With r²SCAN+rVV10, we obtain for Ba4OBr6 (P63mc) (at 300 K) a frequency below which heat is carried in 100 nm grains (50%) of 29 cm-1 and a frequency below which heat is carried in 100 nm grains (90%) of 110 cm-1.
Calculations on Ca2TeSe (#166) (evaluated at temperature T = 300 K) with r²SCAN+rVV10 yield a frequency below which heat is carried in 100 nm grains (50%) of 73 cm-1 and a frequency below which heat is carried in 100 nm grains (90%) of 158 cm-1.
With r²SCAN+U, we obtain for NiPtO4 (Cmmm) (at 300 K) a frequency below which heat is carried in 100 nm grains (50%) of 128 cm-1 and a frequency below which heat is carried in 100 nm grains (90%) of 252 cm-1.
Calculations on AlCrW2O8 (#13) (evaluated at temperature T = 300 K) with r²SCAN+U yield a frequency below which heat is carried in 100 nm grains (50%) of 91 cm-1 and a frequency below which heat is carried in 100 nm grains (90%) of 297 cm-1.
Calculations on Ba2NiZrS5 (#36) (evaluated at temperature T = 300 K) with r²SCAN+rVV10 yield a frequency below which heat is carried in 100 nm grains (50%) of 51 cm-1 and a frequency below which heat is carried in 100 nm grains (90%) of 111 cm-1.
Calculations on InSiS3 (#12) (evaluated at temperature T = 600 K) with r²SCAN+rVV10 yield a frequency below which heat is carried in 100 nm grains (50%) of 95 cm-1 and a frequency below which heat is carried in 100 nm grains (90%) of 421 cm-1.
Calculations on Ge2SeS (R3m) (at 300 K) with r²SCAN+rVV10 yield a frequency below which heat is carried in 100 nm grains (50%) of 72 cm-1 and a frequency below which heat is carried in 100 nm grains (90%) of 110 cm-1.
Calculations on BiNiTaO6 (#102) (evaluated at temperature T = 600 K) with r²SCAN+U yield a frequency below which heat is carried in 100 nm grains (50%) of 74 cm-1 and a frequency below which heat is carried in 100 nm grains (90%) of 257 cm-1.
With DFT (r2SCAN), we obtain for La2CrO2Se2 (P-1) (at 300 K) a frequency below which heat is carried in 100 nm grains (50%) of 72 cm-1 and a frequency below which heat is carried in 100 nm grains (90%) of 355 cm-1.
Calculations on half-Heusler ErPtSb (evaluated at temperature T = 600 K) with DFT (r2SCAN) yield a frequency below which heat is carried in 100 nm grains (50%) of 65 cm-1 and a frequency below which heat is carried in 100 nm grains (90%) of 132 cm-1.
Calculations on CsCdAuS2 (Cmme) (at 300 K) with r²SCAN+rVV10 yield a frequency below which heat is carried in 100 nm grains (50%) of 34 cm-1 and a frequency below which heat is carried in 100 nm grains (90%) of 99 cm-1.
With DFT (r2SCAN), we obtain for Sr2AlO3F (#129) (evaluated at temperature T = 300 K) a frequency below which heat is carried in 100 nm grains (50%) of 108 cm-1 and a frequency below which heat is carried in 100 nm grains (90%) of 476 cm-1.
Calculations on Sc2SeS2 (#71) (evaluated at temperature T = 300 K) with DFT (r2SCAN) yield a frequency below which heat is carried in 100 nm grains (50%) of 104 cm-1 and a frequency below which heat is carried in 100 nm grains (90%) of 215 cm-1.
Calculations on Cu2CdSnSe3S (#8) (evaluated at temperature T = 300 K) with DFT (r2SCAN) yield a frequency below which heat is carried in 100 nm grains (50%) of 36 cm-1 and a frequency below which heat is carried in 100 nm grains (90%) of 82 cm-1.
With DFT (r2SCAN), we obtain for FePt2O6 (#162) (evaluated at temperature T = 600 K) a frequency below which heat is carried in 100 nm grains (50%) of 100 cm-1 and a frequency below which heat is carried in 100 nm grains (90%) of 330 cm-1.
With r²SCAN+rVV10, we obtain for Ba3Sc2S6 (#139) (evaluated at temperature T = 300 K) a frequency below which heat is carried in 100 nm grains (50%) of 159 cm-1 and a frequency below which heat is carried in 100 nm grains (90%) of 297 cm-1.
With DFT (r2SCAN), we obtain for Ca3CuIrO6 (#15) (evaluated at temperature T = 600 K) a frequency below which heat is carried in 100 nm grains (50%) of 69 cm-1 and a frequency below which heat is carried in 100 nm grains (90%) of 316 cm-1.
Calculations on Ba2PtHfO6 (Fm-3m) (at 300 K) with DFT (r2SCAN) yield a frequency below which heat is carried in 100 nm grains (50%) of 108 cm-1 and a frequency below which heat is carried in 100 nm grains (90%) of 251 cm-1.
With DFT (r2SCAN), we obtain for BaCu2F8 (C2) (at 300 K) a frequency below which heat is carried in 100 nm grains (50%) of 37 cm-1 and a frequency below which heat is carried in 100 nm grains (90%) of 133 cm-1.
Calculations on stannite-type CuZn2GaS4 (evaluated at temperature T = 600 K) with DFT (r2SCAN) yield a frequency below which heat is carried in 100 nm grains (50%) of 56 cm-1 and a frequency below which heat is carried in 100 nm grains (90%) of 127 cm-1.
With DFT (r2SCAN), we obtain for CdAl4As4Se (#160) (evaluated at temperature T = 300 K) a frequency below which heat is carried in 100 nm grains (50%) of 94 cm-1 and a frequency below which heat is carried in 100 nm grains (90%) of 148 cm-1.
With r²SCAN+rVV10, we obtain for K2ThSeS2 (#12) (evaluated at temperature T = 600 K) a frequency below which heat is carried in 100 nm grains (50%) of 43 cm-1 and a frequency below which heat is carried in 100 nm grains (90%) of 145 cm-1.
With DFT (r2SCAN), we obtain for AuOCl (#148) (evaluated at temperature T = 300 K) a frequency below which heat is carried in 100 nm grains (50%) of 34 cm-1 and a frequency below which heat is carried in 100 nm grains (90%) of 102 cm-1.
Calculations on HfF4 (P42/m) (at 600 K) with DFT (r2SCAN) yield a frequency below which heat is carried in 100 nm grains (50%) of 69 cm-1 and a frequency below which heat is carried in 100 nm grains (90%) of 148 cm-1.